First-principles data

Crystal; Space group; Method; Formation energy [eV per atom]
Cu2Al3AsSe4; I-4m2; DFT-r2SCAN; -0.7
cubic CsPbBr3; -; r²SCAN+rVV10; -1.5